Simulation summary

[PBEsol, with HSE06's band energies] 1T-PtS2 (P-3m1), carriers: holes: mobility of holes in the c direction for tetragonal, trigonal or hexagonal symmetry = 37 cm2/V·s, μ(m*_DOS/m0)^(3/2) for holes = 230 cm2/V·s, hole momentum relaxation time = 20 fs, absolute value of the Seebeck coefficient S at p = 10¹⁸ cm⁻³ (p-type, same model) = 570 μV K⁻¹, HSE06 valence-band density-of-states mass = 3.21 mₑ